Computed values

Formula, Space group, Method, Remark, Magnetic moment per atom [μB per atom]
Li2FeCrO4, Imma, r2SCAN+U, -, 0.25
HgSn9Se18, C2/m, r2SCAN+rVV10, -, 0.00
Hf16Ni31CdAl16, I-43m, PBEsol, -, 0.00
GaNi15CoLu4Ca6Si3, P-1, r2SCAN, the magnetic order is undecided, 0.02
Nb24O25, P4/mmm, r2SCAN, -, 0.00
TlKTe2, I4/mcm, r2SCAN+rVV10, -, 0.00
Al4Cu3RbO8, R-3m, r2SCAN, -, 0.00
BiPbKTeO6, P2, r2SCAN, -, 0.00
RbOH, Cmc21, r2SCAN, -, 0.00
Sc12CsSi2Te12, P2_1/m, r2SCAN+rVV10, the magnetic order is undecided, 0.00
3R-NbS2, -, r2SCAN+rVV10, -, 0.00
La24V7O45(BO3), Pm, HSE06, the magnetic order is undecided, 0.17
HfTaPb, P4/nmm, r2SCAN, -, 0.00
BaB2C2, P4/mbm, PBEsol, -, 0.00
Cs20IrAs3S16F8, Amm2, HSEsol, -, 0.00
LaSbSe, P4/nmm, r2SCAN, -, 0.00
MnLi2C, P6/mmm, r2SCAN, -, 0.00
CaCdFeAlO5, P212121, r2SCAN, -, 0.00
NaLiO, P63/mmc, r2SCAN, -, 0.00
CaCu5-type YCu5, P6/mmm, r2SCAN, -, 0.00
SnGe17As2, I-4, r2SCAN+rVV10, -, 0.00
RuTi2O6, Cmmm, r2SCAN, -, 0.00
NiRh3, Pm-3m, r2SCAN, -, 0.67
V2AlO4, P2_1/m, r2SCAN, -, 0.00
Be2NiAl2GeO8, P21/m, r2SCAN+U, -, 0.00
Ta2NaN3, P6_3/mmc, r2SCAN, -, 0.00
InMo6Ta6Mg4GeC9, Cm, r2SCAN, -, 0.00
GaNi4Ge3, Pm, PBEsol, -, 0.00
TlGeSbO6, P312, r2SCAN, -, 0.00
BaSrBe4N4, P4/nbm, HSE06, -, 0.00
B-V2O5, C2/c, r2SCAN+rVV10, -, 0.00
La7CaSi8Te24, R3, r2SCAN+rVV10, -, 0.00